r2SCAN+rVV10 predicts that dicarbonyl(methylcyclopentadienyl)(nitrosyl)molybdenum adsorbed on a full inhibitor layer of aniline (bound by aniline → C6H6N* + ½ H2; 2.7 per nm²), less one molecule per cell, on W (110), bare (surface cell area 1.48 nm²) has a shortest distance from the molecule's N to an inhibitor's H of 1.87 Å, a shortest distance from the molecule's O to the surface's W of 1.95 Å, a height of the precursor's Mo above the undisturbed layer's top heavy atom of 1.7 Å and a net Bader charge of the adsorbed molecule of -1.27 e.